DFT results

AgMgInTe<sub>3</sub> (Cm) / r2SCAN+rVV10 / density 5.21 g/cm³ / energy above competing phases 18 meV/atom / cohesive energy 3.07 eV/atom
Be<sub>2</sub>Br<sub>3</sub>F (P-31m) / PBEsol / density 3.18 g/cm³
HoIn<sub>9</sub> (Cmmm) / r2SCAN / density 7.84 g/cm³ / states at Fermi level 0.37 per eV per atom
CaBrCl (Pmn2<sub>1</sub>) / r2SCAN+rVV10 / density 3.16 g/cm³ / cohesive energy 4.19 eV/atom